interstitial Ag in amorphous Al3O3N, q = +1, cell-to-cell mean / RPA on r²SCAN's orbitals (remark: not checked against measurements; a learned potential made the glass; a lower path may be missing; from 1 of 2 cells) / ΔE_m relative to r2SCAN for migration 10 Å from the lowest site 0.05 eV